DFT results

Within GGA-PBE, hafnium tin oxide (Hf3SnO8) (P2/m) (at 3 GPa) is found to have a hole mass (harmonic mean over directions) of 1.826 m_e. Within GGA-PBEsol, barium strontium tin oxide (BaSr2Sn3O9) (P4/mmm) (+1.6% (001) biaxial strain, out-of-plane dimension fixed) (remark: doubtful) is found to have a hole mass (harmonic mean over directions) of 1.085 m_e. Within GLLB-SC, tetragonal BaO2 (uniaxial [100] strain of +2%) is found to have a hole mass (harmonic mean over directions) of 4.365 m_e. Within LDA, a two-dimensional structure of tin bismuth indium telluride (SnBiInTe4) (remark: doubtful: the gap is so narrow that the bands may be inverted) is found to have a hole mass (harmonic mean over directions) of 0.220 m_e. Within GGA-PBE, Sb2FeGaO6 (R3) ((0001) in-plane biaxial strain of -3%) (remark: doubtful: the k-points may have missed a band edge, or a crossing of bands) is found to have a hole mass (harmonic mean over directions) of 1.855 m_e. Within LDA, gamma-Zn3P2O8 (uniaxial [010] strain of -1%) is found to have a hole mass (harmonic mean over directions) of 1.905 m_e. Within r²SCAN, zinc-blende CdTe (F-43m) (on the lattice of HgTe) is found to have a hole mass (harmonic mean over directions) of 0.204 m_e. In the lab, unstrained CdTe (zincblende, F-43m) shows a hole mass of 0.66 m_e (77 K). ordered CuCl0.5I0.5 (P3m1) was studied in revPBE+SOC, where its hole mass (harmonic mean over directions) equals 0.417 m_e. Within PBE+D3, Mg5ZnO6 (C2/m) (-1.2% biaxial strain in the (001) plane) (remark: doubtful) is found to have a hole mass (harmonic mean over directions) of 1.605 m_e. InAl2BN4 (Pm) was studied in GGA-PBE, where its hole mass (harmonic mean over directions) equals 0.721 m_e. Within WC, Sr2HfSiO6 (Fm-3m) (remark: doubtful) is found to have a hole mass (harmonic mean over directions) of 1.146 m_e. ordered Sn0.25Si0.75C (P-43m) was studied in GGA-PBE, where its hole mass (harmonic mean over directions) equals 0.610 m_e. AlBNP (P3m1) (-3% (0001) biaxial strain, out-of-plane dimension fixed) was studied in GGA-PBEsol, where its hole mass (harmonic mean over directions) equals 0.389 m_e, its energy relative to the unstrained cell equals 31.41 meV/atom and its mean in-plane stress, positive in tension equals -15.55 GPa. A two-dimensional structure of BiSbS3 was studied in SCAN, where its hole mass (harmonic mean over directions) equals 1.239 m_e. hafnium zirconium sulfide (HfZr2S6) (P-3m1) (applied [1-100]–[11-20] shear of +0.75%) was studied in rev-vdW-DF2, where its hole mass (harmonic mean over directions) equals 0.697 m_e, its energy relative to the unstrained cell equals 0.238 meV/atom and its shear stress equals 0.421 GPa. Within LAK, cubic double perovskite MgSr2TeO6 (remark: doubtful) is found to have a hole mass (harmonic mean over directions) of 1.149 m_e. Within r²SCAN, BaSr2Cl6 (P-6) (-4.5% biaxial strain in the (0001) plane) (remark: doubtful) is found to have a hole mass (harmonic mean over directions) of 1.320 m_e. zinc-blende GaP (F-43m) was studied in r²SCAN, where its hole mass (harmonic mean over directions) equals 0.227 m_e. As measured, it has a hole mass of 0.67 m_e (sphalerite). Within GGA-PBEsol, K4AgAuP2 (Cm) (remark: doubtful) is found to have a hole mass (harmonic mean over directions) of 1.744 m_e. ordered In0.5Sc0.5N (P3m1) (lattice fixed to that of YScN2) was studied in vdW-DF2, where its hole mass (harmonic mean over directions) equals 0.463 m_e. Within GGA-PBEsol, hexagonal La2O3 ((0001) in-plane biaxial strain of -1%) (remark: doubtful) is found to have a hole mass (harmonic mean over directions) of 1.624 m_e. Within GGA-PBE, CrO3 (Ama2) (-1.2% biaxial strain in the (001) plane) (remark: doubtful) is found to have a hole mass (harmonic mean over directions) of 2.572 m_e. ordered MgS0.8Se0.2 (Cm) was studied in r²SCAN (remark: doubtful), where its hole mass (harmonic mean over directions) equals 0.987 m_e. Within GGA-PBEsol, Ca2TeO5 (C2/c) (remark: doubtful) is found to have a hole mass (harmonic mean over directions) of 2.463 m_e. SnGeSi2O8 (Imm2) was studied in GGA-PBEsol, where its hole mass (harmonic mean over directions) equals 1.317 m_e. Within GGA-PBEsol, scandium indium selenide (ScInSe3) (Cm) is found to have a hole mass (harmonic mean over directions) of 0.343 m_e. Within GGA-PBE, InGaAl8As10 (Cm) (-1% biaxial strain in the (100) plane) is found to have a hole mass (harmonic mean over directions) of 0.224 m_e, an energy relative to the unstrained cell of 2.038 meV/atom and a mean in-plane stress, positive in tension of -1.367 GPa. Within GLLB-SC, CuAu-ordered Al0.5In0.5As (uniaxial [110] strain of +1.6%) is found to have a hole mass (harmonic mean over directions) of 0.166 m_e. rubidium sodium tantalum oxide (RbNaTa2O6) (P4/mmm) was studied in GGA-PBE (remark: doubtful), where its hole mass (harmonic mean over directions) equals 1.573 m_e. scandium copper gallium oxide (ScCu2GaO4) (P-3m1) was studied in GGA-PBE (remark: doubtful), where its hole mass (harmonic mean over directions) equals 1.337 m_e. magnesium cadmium zinc sulfide (MgCdZn2S4) (P3m1) was studied in GGA-PBE, where its hole mass (harmonic mean over directions) equals 0.530 m_e. bismuth niobium carbide (BiNbC2) (P63mc) (at 1 GPa) was studied in PBE+D3(BJ) (remark: doubtful: the gap is so narrow that the bands may be inverted), where its hole mass (harmonic mean over directions) equals 0.327 m_e.